zinc-blende boron nitride, vacancy–C defect pair (V_N–C_N), charge -1, spin 1/2, about Cs symmetry, nucleus: B with 4 N at 1.55 to 1.56 Å, 2.52 Å from the atom with the most spin, mean of 2 alike
functional: hybrid DFT (HSE06)
remark: in a test radical the isotropic part was over 25% off the all-electron value
smallest-magnitude principal value of the ¹¹B hyperfine tensor: 9.59 MHz
intermediate-magnitude principal value of the ¹¹B hyperfine tensor: 9.87 MHz
largest-magnitude principal value of A(¹¹B): 13.5 MHz
core-polarization contribution to the ¹¹B isotropic hyperfine coupling constant: -0.98 MHz